When Ni3Sn2Sb2 in Cm, #8 is calculated with PET-OMat-S (machine-learned potential), the heat of formation is -0.21 eV per atom.

When GaIn2As2Sb in P3m1, #156 is calculated with PET-OMAD-S (machine-learned potential), the heat of formation is -0.13 eV per atom.

When Ru2TaSn in Fm-3m, #225 is calculated with MACE-MPA-0 (machine-learned potential), the heat of formation is -0.29 eV per atom.

We ran DFT-PBE on Li2TaNbO6 in Amm2, #38 (remark: doubtful: it includes the strain energy of another functional's geometry) and found that its heat of formation is -2.50 eV per atom.

When RuNi in P3m1, #156 is calculated with DFT (LDA), the heat of formation is 0.17 eV per atom.

We ran AM05 on ordered Ge0.5Si4.5C2 in Cm, #8 (remark: doubtful: it includes the strain energy of another functional's geometry) and found that its heat of formation is 0.20 eV per atom.

When Ni3Cu3InBi in Pm, #6 is calculated with DFT (LDA), the heat of formation is 0.09 eV per atom.

We ran DFT-r2SCAN on cubic perovskite RbGeBr3 and found that its heat of formation is -1.29 eV per atom.

We ran PET-OMat-S (machine-learned potential) on IrCo3 in P-6m2 and found that its heat of formation is 0.04 eV per atom.

We ran rev-vdW-DF2 on TaMoS2Se2 in P-6m2, #187 and found that its heat of formation is -0.94 eV per atom.

We ran LDA+SOC on Ti3Mo2Cu5 in P3m1, #156 (remark: doubtful: it includes the strain energy of another functional's geometry) and found that its heat of formation is 0.18 eV per atom.

When HfWO4 in C2/m, #12 is calculated with DFT-r2SCAN (remark: doubtful: it includes the strain energy of another functional's geometry), the heat of formation is -2.70 eV per atom.

When CuPt-ordered InGaAs2 in R3m is calculated with DFT (LDA), the heat of formation is -0.24 eV per atom.

When PbGeSe3 in P3m1 is calculated with r²SCAN+rVV10 (remark: doubtful: it relaxed to a cell whose proportions differ from the given one's by over 8%), the heat of formation is -0.26 eV per atom.

When TiCoNi2 in Amm2 is calculated with DFT-PBE, the heat of formation is -0.39 eV per atom.

We ran DFT-PBEsol on CaHgBiF in P4/nmm, #129 and found that its heat of formation is -1.52 eV per atom.